DFT results

According to DFT (PBEsol), C diffusion in fcc Ag (bulk) (remark: the same calculation in r2SCAN missed its lab check) has an energy of substitutional C relative to the lowest-energy C configuration there of 0.91 eV and a relative energy of interstitial C, referenced to the most stable C state there of 0.00 eV. According to HSE06 ΔSCF, a Ga atom (bonded to 5 O at 1.83 to 2.04 Å; 2.6 Å from the defect's centre; 1.0 Å into the amorphous InGaZnO4 from the interface) at interstitial H (charge +1; 0.5 Å into the amorphous HfO2 from the interface) in a stack of a-HfO2/a-InGaZnO4 stack (remark: atoms' shifts narrowly missed their lab check; one small model of the interface) has a ΔE_B(Ga 2p) relative to the same atom in the defect-free system of 0.68 eV.